Crystal; Symmetry; System; Theory; Remark; Electron effective mass m* [m_0]
monoclinic LiNaSSe3V2; C2/m; -1.5% biaxial strain in the (001) plane; DFT (PBEsol); doubtful: the gap is so narrow that the bands may be inverted; 0.85